We ran r2SCAN on the (31$\bar{2}$) facet of BaSr$_{4}$O$_{5}$ (space group C2/m, no. 12) (BaSr$_{4}$O$_{5}$ termination above BaSr$_{4}$O$_{5}$) and found that its E$_{surf}$ is 0.55 J/m².

We ran r2SCAN on the (0001) facet of LiSrP (space group P6$_{3}$/mmc, no. 194) (half a layer of LiP termination above Sr, from the bulk band edges) and found that its VBM depth below vacuum is 4.07 eV.

When a Si substitutional on Hf complexed with a N substitutional on O (Si$_{Hf}$–N$_{O}$) in monoclinic HfO$_{2}$ is calculated with r2SCAN (remark: some electrons of N_O–Si_Hf(-3) may be the host's own; some electrons of Si_Hf(-2) may be the host's own), the binding energy for N$_{O}$ (q = -1) + Si$_{Hf}$ (q = -2) ⇌ (N$_{O}$-Si$_{Hf}$) (q = -3) (energy cost of separating the pair) is -0.64 eV.

When a dilute Cu solute in CaPdSi (space group P21/c) is calculated with r2SCAN (remark: it replaces Pd), the solution energy at the solubility limit is 0.35 eV and the volume change ΔV is -1.7 Å³ per solute atom.

We ran r2SCAN+rVV10 with HSE06 band edges on Sb on Ge's site in Cu2CdGeTe2Se2 (space group Fmm2) and found that its unpaired-spin count for q = +1 is 0.00 and its unpaired-spin count for q = 0 is 1.

When the (001) facet of Pd$_{3}$Te$_{2}$ (space group Cmcm, no. 63) (half a layer of PdTe termination above Pd) is calculated with r2SCAN, the direction-averaged surface stress (tensile positive) is 1.0 N/m.

We ran HSE06 on a vacant Zn site complexed with a Na substitutional on Zn (Va$_{Zn}$–Na$_{Zn}$) in zinc-blende ZnS (remark: Na_Zn–v_Zn can rearrange into a lower defect) and found that its transition level ε(−1/−3) measured from the VBM is 1.86 eV and its transition level ε(−1/−3) measured down from the CBM is 1.51 eV.

We ran r2SCAN+rVV10 on Cu2HfS3 (space group P21/m) and found that its electron affinity of the monolayer is 4.53 eV, its out-of-plane distance between a layer's outermost nuclei is 3.18 Å, its layer-to-layer distance in the crystal is 5.81 Å and its distance of closest approach between atoms of different layers is 3.54 Å.

When the (10$\bar{1}$0) facet of La$_{3}$TiBi$_{5}$ (space group P6$_{3}$/mcm, no. 193) (La termination above Bi) is calculated with r2SCAN+rVV10, the displacement of surface lanthanum atoms away from the middle of the slab is -0.28 Å.

When a vacant S site (Va$_{S}$) in Al$_{2}$CS (space group I$\bar{4}$2d, no. 122) is calculated with DD-RSH-CAM (remark: further charges may be stable), the transition level ε(+2/+1) measured from the VBM is 1.62 eV, the transition level ε(+2/+1) measured down from the CBM is 1.29 eV, the transition level ε(+1/0) measured from the VBM is 1.82 eV and the donor ionization energy (+1/0) is 1.08 eV.

When a neutral vacant Li site (Va$_{Li}$) in olivine Li$_{2}$ZnBr$_{4}$ (4c site (0.23, 0.25, 0.5), under Li-rich conditions) is calculated with r2SCAN, the defect formation enthalpy ΔH$_{f}$ is 4.55 eV.

When a N substitutional on O complexed with an Al substitutional on Si (N$_{O}$–Al$_{Si}$) in zircon (ZrSiO$_{4}$) is calculated with HSE06 (remark: the host may rearrange around Al_Si–N_O(+2)), the transition level ε(+3/+2) measured from the VBM is 2.05 eV, the transition level ε(+3/+2) measured down from the CBM is 4.40 eV, the transition level ε(+2/−1) measured from the VBM is 2.26 eV and the transition level ε(+2/−1) measured down from the CBM is 4.19 eV.

We ran r2SCAN with HSE06 band edges on the Zr self-interstitial (Zr$_{i}$) in β-BaZrF$_{6}$ (optimal growth conditions for forming the defect) (remark: further charges may be stable) and found that its formation energy at the VBM for charge state +4 is -21.67 eV, its formation energy at the VBM for charge state +3 is -16.67 eV, its formation energy at the VBM for charge state +2 is -10.08 eV, its formation energy at the VBM for charge state +1 is -3.38 eV and its formation energy at the VBM for charge state 0 is 4.11 eV.

When a N substitutional on O (N$_{O}$) in BaMg$_{3}$(CO$_{3}$)$_{4}$ (space group R32, no. 155) (9e site (0.59, 0, 0.5)) is calculated with r2SCAN with HSE06 band edges, the unpaired-spin count for q = +1 is 0.00, the unpaired-spin count for q = 0 is 1 and the unpaired-spin count for q = -1 is 0.00.

When Sb on Al's site in InAl3Sb4 (space group P-43m) is calculated with HSE06, the transition level ε(+2/+1) measured from the VBM is 0.51 eV, the transition level ε(+2/+1) measured down from the CBM is 0.99 eV, the transition level ε(+1/0) measured from the VBM is 0.88 eV and the donor ionization energy (+1/0) is 0.62 eV.

When the (110) surface of B2 MnNi (space group Pm-3m) (ending in MnNi over MnNi) is calculated with r2SCAN, the E$_{surf}$ is 2.03 J/m².

When a random alloy of Sc0.7In1.3Ge2O7 (space group C2/m) is calculated with HSE06 (remark: The cell didn't keep the structure that is given, since the atoms of one kind of site moved 0.09 Å together, so its values are those of a distorted form), the computed bandgap energy is 4.46 eV.

When the (10-11) surface of MgZnMnF6 (space group P-31c) (ending in F over F and Zn, from the bulk band edges) is calculated with r2SCAN+U, the electron affinity is 2.60 eV.

We ran r2SCAN on the (10-10) surface of LaYCu2Si2 (space group P-3m1) (ending in CuSi over LaY) and found that its E$_{surf}$ is 1.74 J/m².

We ran r2SCAN on the (001) surface of Cu2CdGeSe2S2 (space group C2) (ending in half a plane of Cd over Se) and found that its E$_{surf}$ is 0.52 J/m².

We ran r2SCAN+rVV10 on CoNbSe$_{4}$ (space group Pmn2$_{1}$, no. 31) and found that its out-of-plane distance between a layer's outermost nuclei is 3.40 Å, its layer-to-layer distance in the crystal is 6.18 Å and its distance of closest approach between atoms of different layers is 3.56 Å.

When a vacant O site (Va$_{O}$) in LaZnPO (space group P4/nmm, no. 129) is calculated with r2SCAN with HSE06 band edges (remark: further charges may be stable), the PL FWHM (300 K, hole capture, initial charge +1) is 0.40 eV.

We ran r2SCAN+rVV10 on CsCdAs (space group P4/nmm) and found that its volume is 30.8 Å³/atom.

When O vacancy in α-Bi2O2(SeO3) (space group Aem2) (site 4a at 0 0 0.25, in the growth that favours it most) is calculated with r2SCAN+rVV10 with HSE06 band edges (remark: further charges may be stable), the ΔH$_{f}$ (E$_{F}$ = E$_{VBM}$ + E$_{g}$/2) is 1.06 eV.